Simulation summary

compound; symmetry; functional; formation energy from the elements [eV per atom]
Sn2Cd3SeTe4; R-3m; rVV10; -0.33
tetragonal Bi1 O6 Sc1 Sr2; I4/m; r2SCAN+D3(BJ); -2.73
orthorhombic Ag1 Pd1 Ti4; Cmmm; LDA; -0.26
hexagonal Al3 Cu2 Pt1 Zr3; P-62m; HSE06; -0.72